We ran MACE-MPA-0 (machine-learned potential) on hexagonal GdRhGa (space group P-62m, hexagonal) and found that its B0 is 91 GPa.

When orthorhombic OsSn2 (space group Fmmm, orthorhombic) is calculated with SevenNet-0 (machine-learned potential), the B0 is 114 GPa.

We ran PBEsol on K2TeO4 (space group I4/mmm) (on the lattice of Rb2TeO4) and found that its B0 is 25 GPa.

When orthorhombic Co3Zn2B2 (space group Cmmm, orthorhombic) (in the Co3Al2B2 lattice) is calculated with PBEsol, the B0 is 188 GPa.

We ran PET-OMat-S (machine-learned potential) on Sc3Ni2Cd (space group P4/mmm) and found that its B0 is 85 GPa.

We ran SevenNet-0 (machine-learned potential) on monoclinic Pb2ZnNSb (space group P21/m, monoclinic) and found that its B0 is 26 GPa.

We ran MACE-MPA-0 (machine-learned potential) on orthorhombic ZrNiSi3 (space group Cmmm, orthorhombic) and found that its B0 is 141 GPa.

When trigonal MgAs2O6 (space group P-31m, trigonal) is calculated with r2SCAN, the B0 is 156 GPa.